Calculations on Nb on the Mo site (Nb<sub>Mo</sub>) in orthorhombic Ru<sub>5</sub>Mo (space group Amm2, #38) (1/6 substitution) with r2SCAN meta-GGA yield a lattice constant a of 4.308 Å, a b lattice parameter of 2.730 Å, a c of 14.17 Å, a ⟨d<sub>NN</sub>⟩ (dopant site, 12-fold coordination) of 2.731 Å and a volumetric strain based on volume per atom of 0.451 %. As measured, NiPdF6 (R-3) has a saturation moment per atom of 0.177 μB (LiSbF6 type, 4.2 K, magnetization vs 1/H). Calculations on rhombohedral NiPdF<sub>6</sub> (space group R-3, #148) with HSE12 yield a net spin moment of 0.25 Bohr magnetons per atom.